First-principles data

Q: What does DFT (r2SCAN) give for Li$_{24}$CuZn$_7$P$_4$ [P3m1, #156]?
A: The elastic shear modulus is 26 GPa and the E-modulus is 64 GPa.

Task: estimate the DFT (r2SCAN) result for HfSnO$_4$ [Cmmm, #65].
Answer: elastic shear modulus 104 GPa and E-modulus 268 GPa